We ran DFT-r2SCAN on a neutral N vacancy (site 4 of 4) in Hf2Zr5C3N4 in Cm (42-atom cell) and found that its mean outward shift of the defect site's first shell of neighbours is 0.075 Å and its largest shift of a host atom is 0.092 Å.
When a (100) film of La2ScGe2 (about 8 Å thick (on the ordered crystal's own axes), with Lu for the outermost La) is calculated with DFT-PBEsol, the work function is 3.38 eV.
When a neutral Cu vacancy (site 2 of 2) in H2Cu3O2F4 in P21/c (44-atom cell, from the pure elements) is calculated with DFT-r2SCAN (remark: not the ground state; doubtful), the formation energy is 3.38 eV.
When Cu substituting for Al in NiAl2O4 in I41/amd (1 in 8) is calculated with PBEsol+DMFT, the largest lasting moment of a d shell in the paramagnet is 1.903 μB and the largest instantaneous moment of a d shell is 1.929 μB.
When a neutral Bi vacancy (site 1 of 2) in Ni2InBi in P-6m2 (36-atom cell, from the pure elements) is calculated with vdW-DF3-opt1 (remark: doubtful: it includes the strain energy of another functional's geometry), the formation energy is 1.97 eV.
When a substitutional germanium impurity at the phosphorus site (Ge_P) (site 3 of 3) in In3Al2P3Sb2 in No. 8 (1/9 substitution) is calculated with DFT-r2SCAN, the lattice constant a is 14.16 Å, the lattice constant b is 4.186 Å, the lattice constant c is 10.40 Å, the mean distance from the doped site to its 4 nearest neighbours is 2.523 Å and the change in volume per atom is 0.697 %.
We ran DFT-PBEsol on a neutral Gd vacancy in KGdS2 in R-3m (28-atom cell) and found that its net spin moment of the cell is 39 μB and its largest spin moment on one atom is 6.763 μB.
We ran DFT-HSE06 on Pt2Al in Pnma and found that its calculated band gap is 0.00 eV.
When a neutral vacant barium site (Va_Ba) (9-fold site) in Ba3Mg2Cu2Sb4 (barium magnesium copper antimonide) in No. 164 (44-atom supercell, referenced to the pure elements) is calculated with MACE-MPA-0 (machine-learned potential), the formation energy is 3.33 eV.
When a substitutional tin impurity at the silicon site (Sn_Si) (site 2 of 2) in Mg3Y2Si3N8 in No. 6 (1/6 substitution) is calculated with DFT (LDA) (remark: doubtful: it includes the strain energy of another functional's geometry), the substitution energy is 3.80 eV.
We ran MS-PBEl on MoGaO4 (molybdenum gallium oxide) in No. 109 and found that its calculated band gap is 0.67 eV.
When the (110) facet of BiAsSe in No. 62 (thickness t = 5.2 Å) is calculated with DFT-HSE06, the calculated smallest direct gap is 1.600 eV.
When B3PN2 in No. 63 is calculated with GW (G0W0 from HSE06), the calculated band gap is 1.99 eV.
We ran DFT (LDA) on a substitutional tin impurity at the arsenic site (Sn_As) (site 2 of 6) in In6GaPAs6 in No. 8 (1/18 substitution) (remark: doubtful) and found that its net spin moment of the cell is 0.001 μB and its largest spin moment on one atom is 0.000 μB.
When the (11-20) facet of VTa2NbC4 (vanadium tantalum niobium carbide) in No. 160 (thickness t = 6.2 Å) is calculated with DFT-PBEsol, the work function is 4.24 eV.
We ran DFT-r2SCAN on the (010) facet of ZnBi2F8 (zinc bismuth fluoride) in No. 12 (thickness t = 3.7 Å) and found that its surface energy is 0.41 J/m².